GaP (gallium phosphide), point defect P_i, q = 0, point group Cs; HSE06 at r2SCAN's lattice; P-P bond distance at the defect in a 64-site cell with one k-point: 2.110 angstrom